Simulation summary

Within r2SCANh, lithium calcium orthosilicate (Li2CaSiO4) (space group I-42m, No. 121) is found to have an electronic permittivity of 2.83, a lowest optical vibration at Γ of 196 cm⁻¹ and a highest vibration at Γ, with the longitudinal shift of 1016 cm⁻¹.

Within HSE06, on the structure from r2SCAN+U, FeTe6O13 (space group R-3, No. 148) is found to have an electronic permittivity of 4.65.

CuZn2AlTe4 (space group I-42m) was studied in DFT-r2SCAN, where its electronic permittivity equals 8.23, its lowest optical vibration at Γ equals 60 cm⁻¹, its highest vibration at Γ, with the longitudinal shift equals 316 cm⁻¹ and its mean frequency of the polar vibrations equals 184 cm⁻¹.

Within DFT-r2SCAN, TiSnO4 (space group Cmmm) is found to have an electronic permittivity of 5.24, a lowest optical vibration at Γ of -104 cm⁻¹ and a highest vibration at Γ, with the longitudinal shift of 805 cm⁻¹.